Simulation summary

## zinc-blende AlSb, -1% uniaxial strain along [110]
PET-MAD-S 1.6 (machine-learned potential) results
minimum optical phonon frequency ω_min at the Γ point (imaginary modes negative): 306.2 1/cm
orientation-averaged phonon thermal conductivity at 300 K: 47.87 W/(m K)
lattice thermal conductivity (κ_xx + κ_yy + κ_zz)/3 at 300 K with one isotope per element: 49.15 W/(m K)
experimental value: unstrained AlSb (F-43m): thermal conductivity = 0.57 W/(cm K) (300 K, lattice part)

## Cs2HgSnS4 (space group C2, no. 5)
PET-OMat-S (machine-learned potential) results
minimum optical phonon frequency ω_min at the Γ point (imaginary modes negative): 33.67 1/cm

## AuBiAs (space group P3m1)
r2SCAN results
minimum optical phonon frequency ω_min at the Γ point (imaginary modes negative): 46.79 1/cm

## BeZn3Se3Te (space group R3m)
r2SCAN results
minimum optical phonon frequency ω_min at the Γ point (imaginary modes negative): 42.23 1/cm